dissociation of Si(CH3)3(OC(CH3)(CHC(CH3)(O)))* into acac* and Si(CH3)3* on the Ru(0001) surface, acac: acetylacetonate / harmonic transition-state theory on RPBE//rev-vdW-DF2 / log10 of the backward rate constant in s⁻¹ (300 °C, per site at unit coverages) 1.3 / log10 of the reaction probability per collision from the gas (300 °C) -21.9
the reaction MoCp2* → Mo(Cp)* + (Cp)* on Si-terminated tetragonal MoSi2(112) / harmonic transition-state theory on RPBE//rev-vdW-DF2 (remark: the surface itself rearranges; the saddle is mainly another motion than the bond's breaking) / log10 of the backward rate constant in s⁻¹ (300 °C, per site at unit coverages) -5.6
elementary step Mo(NH3)I* → MoI* + NH3* on the Mo/N termination of β-Mo2N(001) / harmonic transition-state theory on rev-vdW-DF2 (remark: this method missed its lab check on barriers; the program warned about an electronic state) / log10 of the backward rate constant in s⁻¹ (300 °C, per site at unit coverages) 7.1
bimolecular surface reaction of MoCl5 and AlH3 adsorbates to AlH3Cl and MoCl4 adsorbates on the (110) face of molybdenum / harmonic transition-state theory on optB88-vdW//rev-vdW-DF2 (remark: the same calculation in rev-vdW-DF2 missed its lab check on barriers; a bond is so stretched that an adsorbate may be little more than its pieces; only an estimate, as no saddle converged) / log10 of the backward rate constant in s⁻¹ (300 °C, per site at unit coverages) 0.6
POF3(ads) → PF3(ads) + O(ads) on the Rh(111) surface / harmonic transition-state theory on RPBE//rev-vdW-DF2 / log10 of the backward rate constant in s⁻¹ (300 °C, per site at unit coverages) 4.3 / log10 of the reaction probability per collision from the gas (300 °C) -9.0
bond scission in adsorbed SiCl2I2 yielding SiCl2I* + I* on the Si/Ti-terminated (131) plane of the C54 polymorph of TiSi2 (Miller indices for a < b < c) / harmonic transition-state theory on optB88-vdW//rev-vdW-DF2 (remark: the same calculation in rev-vdW-DF2 missed its lab check on barriers; it probably has a faster way to split) / log10 of the backward rate constant in s⁻¹ (300 °C, per site at unit coverages) 0.1 / log10 of the reaction probability per collision from the gas (300 °C) 0.0